{"formula": "cubic NiAl(110)/orthorhombic CaZrO3(001) interface", "xc": "r2SCAN+rVV10 with HSE06 band edges", "remark": "this method failed a lab check: a barrier's change between two metals on one substrate", "Ec − EF at the interface [eV]": 1.81, "EF − Ev at the interface [eV]": 3.82}
{"formula": "hexagonal WN(0001)/trigonal Ag2BaS2(0001) interface, lattice match 2", "xc": "r2SCAN+rVV10 with HSE06 band edges", "remark": "this method failed a lab check: a barrier's change between two metals on one substrate", "Ec − EF at the interface [eV]": 0.173, "EF − Ev at the interface [eV]": 1.81}
{"formula": "TiSi2(111) [Fddd]/orthorhombic LaRhO3(001) interface", "xc": "r2SCAN+rVV10 with HSE06 band edges", "remark": "this method failed a lab check: a barrier's change between two metals on one substrate", "Ec − EF at the interface [eV]": 0.424, "EF − Ev at the interface [eV]": 1.72}
{"formula": "α-Al(110)/cubic ZrO2(110) interface, lattice match 3", "xc": "r2SCAN+rVV10 with HSE06 band edges", "remark": "this method failed a lab check: a barrier's change between two metals on one substrate", "Ec − EF at the interface [eV]": 0.451, "EF − Ev at the interface [eV]": 4.54, "expt.": "Al on ZrO2: Schottky barrier for electrons 1.6 eV (film, internal photoemission)"}
{"formula": "face-centered cubic Pb(110)/C-type Dy2O3(110) interface", "xc": "r2SCAN+rVV10 with HSE06 band edges", "remark": "this method failed a lab check: a barrier's change between two metals on one substrate; 4f levels left out", "Ec − EF at the interface [eV]": 1.84, "EF − Ev at the interface [eV]": 3.66}
{"formula": "B2 TmTl(110)/cubic ZnTe(110) interface", "xc": "r2SCAN+rVV10 with HSE06 band edges", "remark": "this method failed a lab check: a barrier's change between two metals on one substrate; 4f levels left out", "Ec − EF at the interface [eV]": 0.897, "EF − Ev at the interface [eV]": 1.14}
{"formula": "cubic AuZn(100)/tetragonal TlAlF4(001) interface", "xc": "r2SCAN+rVV10 with HSE06 band edges", "remark": "this method failed a lab check: a barrier's change between two metals on one substrate", "Ec − EF at the interface [eV]": 2.63, "EF − Ev at the interface [eV]": 2.64}
{"formula": "hexagonal PtSn(10-10)/4H SiC(11-20) interface", "xc": "r2SCAN+rVV10 with HSE06 band edges", "remark": "this method failed a lab check: a barrier's change between two metals on one substrate", "Ec − EF at the interface [eV]": 1.71, "EF − Ev at the interface [eV]": 1.43}
{"formula": "TiSi2(001) [Fddd]/tetragonal PrSF(001) interface", "xc": "r2SCAN+rVV10 with HSE06 band edges", "remark": "this method failed a lab check: a barrier's change between two metals on one substrate; 4f levels left out", "Ec − EF at the interface [eV]": -0.177, "EF − Ev at the interface [eV]": 2.25}
{"formula": "cubic V3Sb(111)/trigonal La2O3(0001) interface", "xc": "r2SCAN+rVV10 with HSE06 band edges", "remark": "this method failed a lab check: a barrier's change between two metals on one substrate", "Ec − EF at the interface [eV]": 1.24, "EF − Ev at the interface [eV]": 4.04}
{"formula": "Pd(111) on BaO(001) (rock salt structure)", "xc": "r2SCAN+rVV10 with HSE06 band edges", "Ec − EF at the interface [eV]": 1.95}
{"formula": "orthorhombic Ru2Si(001)/tetragonal PbTiO3(100) interface", "xc": "r2SCAN+rVV10 with HSE06 band edges", "remark": "this method failed a lab check: a barrier's change between two metals on one substrate", "Ec − EF at the interface [eV]": 0.695, "EF − Ev at the interface [eV]": 2.16}